Simulation summary

With PBEsol on r2SCAN geometries, we obtain for Ir migration by the interstitial mechanism in Ti2CN (I41/amd) (an ordered alloy) (remark: not checked against measurements) a migration barrier (along [100]) of 0.76 eV, a migration barrier (in all three dimensions) of 1.09 eV and a solution energy at the highest saddle (against bulk Ir) of 10.50 eV.